{"compound": "Cd2TeSe", "space_group": "P-4m2", "method": "r2SCAN and r2SCAN+rVV10", "static dielectric constant": 10.4}
{"compound": "Sr2WN3", "space_group": "P-1", "method": "r2SCAN + spin-orbit coupling", "remark": "The undoped crystal's own electrons and holes change the coefficient by 10 μV/K or more up to 10¹⁹ per cm³ at 900 K, and the second set's often at heavier doping and lower temperature too. Those values, of which some even have their sign reversed, hang on the gap, and on giving electrons and holes the same relaxation time. r2SCAN usually makes a gap too narrow. HSE06 gives these bands a gap of 1.71 eV", "undoped conductivity over relaxation time (600 K) [×10¹⁸ per Ω m s]": 0.00021, "undoped conductivity over relaxation time (900 K) [×10¹⁸ per Ω m s]": 0.014}
{"compound": "Sr3Ni2O6", "space_group": "R-3c", "system": "calculated at 600 K", "method": "r2SCAN+U", "lattice thermal conductivity (a) [W/(m K)]": 2.4, "lattice thermal conductivity (b) [W/(m K)]": 2.4, "lattice thermal conductivity (c) [W/(m K)]": 3.0}
{"compound": "Na4Al3Ge3O12Br", "space_group": "P-43n", "method": "r2SCAN meta-GGA", "powder d [pm/V]": 0.59, "largest d with pump and harmonic polarised alike [pm/V]": 0.81, "refractive index": 1.541, "Miller ratio [pm/V]": 0.228}
{"compound": "Ba2YGaTe5", "space_group": "Cmc21", "method": "r2SCAN + spin-orbit coupling", "remark": "The undoped crystal's own electrons and holes change the coefficient by 10 μV/K or more up to 10¹⁸ per cm³ at 600 K and up to 10¹⁹ at 900 K, and the second set's often at heavier doping and lower temperature too. Those values, of which some even have their sign reversed, hang on the gap, and on giving electrons and holes the same relaxation time. r2SCAN usually makes a gap too narrow. HSE06 gives these bands a gap of 0.82 eV", "undoped Seebeck coefficient (c, 300 K) [μV/K]": -545, "undoped Seebeck coefficient (c, 600 K) [μV/K]": -259, "undoped Seebeck coefficient (c, 900 K) [μV/K]": -173}
{"compound": "NH4Ni(HCO2)Cl2", "space_group": "C2/c", "method": "r2SCAN+U+rVV10", "highest phonon frequency [cm-1]": 3431, "highest longitudinal phonon frequency at gamma [cm-1]": 3431, "mean phonon frequency [cm-1]": 965, "Debye temperature of the mean phonon frequency [K]": 1852, "widest phonon gap [cm-1]": 1281, "zero point energy [meV/atom]": 179.5}
{"compound": "BiIn2Te4", "space_group": "P4/nnc", "system": "holes", "method": "r2SCAN + spin-orbit coupling", "remark": "The undoped crystal's own electrons and holes change the coefficient by 10 μV/K or more up to 10¹⁸ per cm³ at 900 K, and the second set's often at heavier doping and lower temperature too. Those values hang on the gap, and on giving electrons and holes the same relaxation time. r2SCAN usually makes a gap too narrow. HSE06 gives these bands a gap of 1.17 eV", "Seebeck coefficient at 900 K (doping 1e+18 per cm³) [μV/K]": 507, "Seebeck coefficient at 900 K (doping 1e+19 per cm³) [μV/K]": 439, "Seebeck coefficient at 900 K (doping 1e+20 per cm³) [μV/K]": 248, "Seebeck coefficient at 900 K (doping 1e+21 per cm³) [μV/K]": 81}
{"compound": "Sn4SeS3", "space_group": "Pm", "method": "r2SCAN and r2SCAN+rVV10", "remark": "signs depend on the cell's orientation", "ions' part of the Pockels coefficient (r33) [pm/V]": 3.04, "ions' part of the Pockels coefficient (r11) [pm/V]": 2.60, "ions' part of the Pockels coefficient (r62) [pm/V]": 1.67, "ions' part of the Pockels coefficient (r21) [pm/V]": 1.63, "ions' part of the Pockels coefficient (r13) [pm/V]": 1.35, "ions' part of the Pockels coefficient (r23) [pm/V]": 0.75}
{"compound": "K2PtBr4", "space_group": "P4/mmm", "method": "r2SCAN+rVV10", "mean on site force constant (K) [N/m]": 28, "mean on site force constant (Pt) [N/m]": 221, "mean on site force constant (Br) [N/m]": 80}
{"compound": "K2SO4", "space_group": "Pnma", "system": "holes", "method": "HSE06 + spin-orbit coupling", "remark": "The holes are so heavy that they may hop rather than move in bands, which the calculation assumes", "Seebeck coefficient at 300 K (doping 1e+18 per cm³) [μV/K]": 739, "Seebeck coefficient at 300 K (doping 1e+19 per cm³) [μV/K]": 541, "Seebeck coefficient at 300 K (doping 1e+20 per cm³) [μV/K]": 346, "Seebeck coefficient at 300 K (doping 1e+21 per cm³) [μV/K]": 172}
{"compound": "CuFeSe2", "space_group": "P-42m", "method": "r2SCAN and PBEsol+U", "remark": "signs depend on the cell's orientation", "piezoelectric strain coefficient (d14) [pC/N]": 3.3, "piezoelectric strain coefficient (d36) [pC/N]": 9.7}
{"compound": "Y3ScO6", "space_group": "Cmc21", "method": "r2SCAN meta-GGA", "elastic constant (C44) [GPa]": 55.4, "elastic constant (C55) [GPa]": 57.2, "elastic constant (C66) [GPa]": 31.8}
{"compound": "MgAl2H8", "space_group": "P-3m1", "system": "holes", "method": "r2SCAN + spin-orbit coupling", "highest power factor over relaxation time (300 K) [×10¹⁰ W/(m K² s)]": 32, "highest power factor over relaxation time (600 K) [×10¹⁰ W/(m K² s)]": 71, "highest power factor over relaxation time (900 K) [×10¹⁰ W/(m K² s)]": 85}
{"compound": "Al2TeS4", "space_group": "I4/m", "method": "r2SCAN meta-GGA", "rms displacement along one axis at 0 K (Al) [Å]": 0.054, "rms displacement along one axis at 0 K (Te) [Å]": 0.042, "rms displacement along one axis at 0 K (S) [Å]": 0.054}
{"compound": "SrAgBi", "space_group": "P63/mmc", "system": "electrons", "method": "r2SCAN + spin-orbit coupling", "remark": "The undoped crystal's own electrons and holes change the coefficient by 10 μV/K or more up to 10²⁰ per cm³ at 300 K, up to 10²⁰ at 600 K and up to 10²⁰ at 900 K, and the second set's often at heavier doping and lower temperature too. Those values hang on the overlap, and on giving electrons and holes the same relaxation time. r2SCAN can close a real gap", "Seebeck coefficient at 300 K (doping 1e+18 per cm³) [μV/K]": -53, "Seebeck coefficient at 300 K (doping 1e+19 per cm³) [μV/K]": -71, "Seebeck coefficient at 300 K (doping 1e+20 per cm³) [μV/K]": -108, "Seebeck coefficient at 300 K (doping 1e+21 per cm³) [μV/K]": -29}
{"compound": "ZnIn2GeO6", "space_group": "R3", "method": "r2SCAN meta-GGA", "computed non-polar reference's band gap [eV]": 2.03}
{"compound": "CuGaSeS", "space_group": "I212121", "method": "r2SCAN meta-GGA", "remark": "signs depend on the cell's orientation", "piezoelectric strain coefficient (d14) [pC/N]": 0.6, "piezoelectric strain coefficient (d25) [pC/N]": 0.0, "piezoelectric strain coefficient (d36) [pC/N]": 0.5}
{"compound": "CuAuSe2S2", "space_group": "P21/m", "system": "at 600 K", "method": "r2SCAN meta-GGA", "cubic forces at classical thermal displacements percent of harmonic": 27, "four phonon percent of heat carrying phonons scattering": 14, "tunnelling percent of conductivity": 7}
{"compound": "Mg2Sn2AsP3", "space_group": "C2", "method": "r2SCAN+rVV10 and r2SCAN", "remark": "signs depend on the cell's orientation", "piezoelectric strain coefficient (d14) [pC/N]": 2.1, "piezoelectric strain coefficient (d16) [pC/N]": -3.1, "piezoelectric strain coefficient (d21) [pC/N]": -1.1, "piezoelectric strain coefficient (d22) [pC/N]": -0.7, "piezoelectric strain coefficient (d23) [pC/N]": 1.8, "piezoelectric strain coefficient (d25) [pC/N]": 1.5}
{"compound": "Mn3TeO6", "space_group": "R-3", "method": "r2SCAN+U and HSE06", "strongest infrared line [cm-1]": 383, "strongest infrared line's intensity [km/mol]": 1662, "total infrared intensity [km/mol]": 6165, "highest polar longitudinal frequency [cm-1]": 725}
{"compound": "TaO2", "space_group": "I41/a", "system": "calculated at 600 K", "method": "r2SCAN meta-GGA", "frequency below which heat is carried in 100 nm grains (50%) [cm-1]": 79, "frequency below which heat is carried in 100 nm grains (90%) [cm-1]": 262}
{"compound": "CdAlAsSe", "space_group": "R3m", "system": "CB electrons", "method": "r2SCAN + spin-orbit coupling", "Seebeck coefficient at 300 K (doping 1e+18 per cm³) [μV/K]": -229, "Seebeck coefficient at 300 K (doping 1e+19 per cm³) [μV/K]": -79, "Seebeck coefficient at 300 K (doping 1e+20 per cm³) [μV/K]": -22}
{"compound": "Sn7GeO16", "space_group": "Immm", "system": "CB electrons", "method": "HSE06 + spin-orbit coupling", "highest power factor over relaxation time (300 K) [×10¹⁰ W/(m K² s)]": 2.0, "highest power factor over relaxation time (600 K) [×10¹⁰ W/(m K² s)]": 5.6, "highest power factor over relaxation time (900 K) [×10¹⁰ W/(m K² s)]": 10}
{"compound": "P", "space_group": "P-3m1", "method": "r2SCAN+rVV10", "rms displacement at 298 K (P, c) [Å]": 0.159, "rms displacement at 298 K (P, perpendicular to c) [Å]": 0.090}